Crystal; Space group; System; Theory; Remark; Result
SrAl₂Te₄ (strontium aluminum telluride); I422; -2.25% equibiaxial strain in (001); r²SCAN-L; -; "elastic strain energy 6.092 meV/atom; average of the two in-plane principal stresses (tension taken as positive) -1.250 GPa"
S; P3221; +2.4% shear strain between [1-100] and [11-20]; LDA; -; "elastic strain energy 0.295 meV/atom; shear stress τ 0.195 GPa"
ordered Ge₀.₂₅Si₀.₇₅; P4̄m2; shear strain of +4.5% between the [100] and [001] directions; PBEsol; -; "elastic strain energy 9.297 meV/atom; shear stress τ 3.143 GPa"
Zn₂Ga₂O₅ (zinc gallium oxide); R3m; +1.5% equibiaxial strain in (101̄0); r²SCAN; -; "elastic strain energy 3.516 meV/atom; average of the two in-plane principal stresses (tension taken as positive) 3.445 GPa"
Na2BeGeSe3S; P1; -1.5% biaxial strain in the (001) plane; PBEsol; -; "elastic strain energy 2.385 meV/atom; average of the two in-plane principal stresses (tension taken as positive) -1.123 GPa"
Ta2O5; Cmmm; -1% biaxial strain in the (001) plane; r²SCAN; -; "elastic strain energy 5.412 meV/atom; average of the two in-plane principal stresses (tension taken as positive) -6.448 GPa"
Hf₂SnS₄Se₂; P3̄m1; shear strain of +1.8% between the [0001] and [11̄00] directions; vdW-DF; -; "elastic strain energy 0.126 meV/atom; shear stress τ 0.070 GPa"
In₃BN₃P; P3m1; -2% equibiaxial strain in (112̄0); AM05; -; "elastic strain energy 10.39 meV/atom; average of the two in-plane principal stresses (tension taken as positive) -5.598 GPa"
ferroelectric orthorhombic zirconium dioxide; -; shear strain of +2.4% between the [001] and [010] directions; rigid-ion Morse (force field); -; "elastic strain energy 2.908 meV/atom; shear stress τ 3.403 GPa"
BeZnS₂ (beryllium zinc sulfide); R3m; +1.6% equibiaxial strain in (0001); MS2; -; "elastic strain energy 4.307 meV/atom; average of the two in-plane principal stresses (tension taken as positive) 2.837 GPa"
lonsdaleite silicon; -; +1.5% equibiaxial strain in (101̄0); WC; -; "elastic strain energy 5.863 meV/atom; average of the two in-plane principal stresses (tension taken as positive) 3.069 GPa"
rutile stannic oxide; P4₂/mnm; -0.8% uniaxial deformation along [110]; rigid-ion Morse (force field); -; "elastic strain energy 0.933 meV/atom; uniaxial stress σ (positive in tension) -3.167 GPa"
gallium(III) arsenide (GaAs); -; +1% equibiaxial strain in (110); PBEsol; -; "elastic strain energy 2.065 meV/atom; average of the two in-plane principal stresses (tension taken as positive) 1.467 GPa"
ordered In₀.₄Al₀.₆N; R3m; +1% equibiaxial strain in (0001); r²SCAN; -; "elastic strain energy 2.841 meV/atom; average of the two in-plane principal stresses (tension taken as positive) 3.615 GPa"
Cd₄Hg₂S₄TeSe; P1; +1.5% equibiaxial strain in (001); PBEsol; -; "elastic strain energy 3.074 meV/atom; average of the two in-plane principal stresses (tension taken as positive) 1.224 GPa"
Th₂NAsO; P3m1; +1% equibiaxial strain in (0001); PET-MAD-S 1.6 (machine-learned potential); -; "elastic strain energy 2.472 meV/atom; average of the two in-plane principal stresses (tension taken as positive) 1.968 GPa"
BaNiO3; P63mc; +2.4% uniaxial strain along [1-100]; MACE-MPA-0 (machine-learned potential); -; "elastic strain energy 3.549 meV/atom; uniaxial stress σ (positive in tension) 3.493 GPa"
GeBi₂SeTe₃; R3m; under biaxial strain of +3.6% in the (112̄0) plane, other dimensions fixed; rVV10; -; "elastic strain energy 18.49 meV/atom; average of the two in-plane principal stresses (tension taken as positive) 2.238 GPa"
moganite (silicon dioxide); -; +3% equibiaxial strain in (100); non-SCC DFTB (tight binding); doubtful; "elastic strain energy 2.516 meV/atom; average of the two in-plane principal stresses (tension taken as positive) 1.228 GPa"
Hf₂N₂S; Immm; uniaxial strain ∥ [010]: -3.6%, transverse dimensions constant; LDA; -; "elastic strain energy 21.48 meV/atom; uniaxial stress σ (positive in tension) -12.11 GPa"
Zr2As; I4/mmm; +2% uniaxial strain along [001]; PET-OMAD-S (machine-learned potential); -; "elastic strain energy 4.726 meV/atom; uniaxial stress σ (positive in tension) 3.938 GPa"
HgZn₃Se₂Te₂; P3m1; uniaxial strain ∥ [112̄0]: +3%, transverse dimensions constant; Stillinger-Weber (force field); -; "elastic strain energy 6.719 meV/atom; uniaxial stress σ (positive in tension) 2.595 GPa"
zinc telluride (ZnTe); -; shear strain of +4.5% between the [001] and [110] directions; WC; -; "elastic strain energy 5.183 meV/atom; shear stress τ 1.287 GPa"
indium(III) phosphide (InP); -; shear strain of +1.2% between the [110] and [001] directions; r²SCAN; -; "elastic strain energy 0.531 meV/atom; shear stress τ 0.550 GPa"
Mo; Im-3m; -3% uniaxial strain along [001]; EAM (force field); -; "elastic strain energy 16.32 meV/atom; uniaxial stress σ (positive in tension) -10.91 GPa"
intermetallic AgSn₂; Fm3̄m; -0.8% equibiaxial strain in (111); MS-B86bl; -; "elastic strain energy 1.121 meV/atom; average of the two in-plane principal stresses (tension taken as positive) 0.215 GPa"
GeBiTe2Se; C2; -0.5% biaxial strain in the (001) plane; r²SCAN+D3(BJ); -; "elastic strain energy 0.384 meV/atom; average of the two in-plane principal stresses (tension taken as positive) -0.381 GPa"
In2SnS; I-42d; +1.5% uniaxial strain along [110]; PBEsol; -; "elastic strain energy 0.990 meV/atom; uniaxial stress σ (positive in tension) 0.693 GPa"
Si4C3Ge; Pmm2; -1% biaxial strain in the (001) plane; PBEsol; doubtful; elastic strain energy 2.370 meV/atom
CsKSb₂SSe₃; P1; -0.75% equibiaxial strain in (001); PBEsol; -; "elastic strain energy 0.236 meV/atom; average of the two in-plane principal stresses (tension taken as positive) -0.142 GPa"
Zn₃S₂Te; I4̄m2; -0.5% uniaxial deformation along [001]; r²SCAN; -; "elastic strain energy 0.094 meV/atom; uniaxial stress σ (positive in tension) -0.238 GPa"
Na₂Pd₃O₄ (sodium palladium oxide); Immm; -2% uniaxial deformation along [001]; PBEsol; -; "elastic strain energy 1.713 meV/atom; uniaxial stress σ (positive in tension) -2.305 GPa"